Computed values

Compound & System & Functional & Remark & Orders of magnitude by which uptake on W(110) is faster than on SiOCH at 150 °C & Orders of magnitude by which uptake on W(110) is faster than on SiOCH at 250 °C \\
\hline
uncovered W(110) compared with a SiOCH surrogate, methylated amorphous SiO$_2$ carrying 2.8 Si-bound CH$_3$ and 1.4 OH per nm² & initial uptake of pentakis(dimethylamido)tantalum after the inhibitor acetylacetone (enol) (100 Pa; a layer with a one-molecule gap in each cell wherever it stays), precursor pressure at the surface 10 Pa & transition-state theory on optB88-vdW//r²SCAN+rVV10 (no better than guessing on published processes) & r2SCAN+rVV10 missed its lab check on sticking probabilities; first steps on ideal surfaces, not a film's selectivity; one patch of a glass that a learned potential made; the slab may have a lower form; this approach missed its lab check on selectivity; uptake on W(110) is rough & -13.2 & -12.8 \\